## M-phase (P21/c) HfO2 (001) film with 6 layers of metal ions and vacuum on both sides, 2×1 cell, bare, 1 La on Hf sites and 1 F on O sites per 53 Å² cell, dopants in the second cation layer
r2SCAN on r2SCAN+rVV10 geometries results
remark: not checked against measurements; includes a lasting rearrangement of the host
solution energy (taking up hexagonal La2O3 and HF and giving off monoclinic HfO2 and H2O): -0.386 eV per La
change on doping in the vacuum-level step (face near the dopants minus far face): 0.23 eV

## M-phase (P21/c) Hf0.5Zr0.5O2 (-111) film with 6 layers of metal ions and vacuum on both sides, Hf and Zr in alternate planes, with 2 H2O taken up on each face, doped with 1 La for Hf and 1 interstitial H per 44 Å² cell, dopants in the middle layers
r2SCAN on r2SCAN+rVV10 geometries results
remark: not checked against measurements
solution energy (taking up hexagonal La2O3 and H2O and giving off monoclinic HfO2): 0.895 eV per La

## a free-standing (-111) film of 6 cation layers cut from monoclinic (P21/c) ZrO2, 2×1 cell, bare, doped with 2 La for Zr and 1 O vacancy per 89 Å² cell, dopants in the second cation layer
LDA on r2SCAN+rVV10 geometries results
remark: not checked against measurements
solution energy (taking up hexagonal La2O3 and giving off monoclinic ZrO2): 0.592 eV per La
change on doping in the vacuum-level step (face near the dopants minus far face): -0.17 eV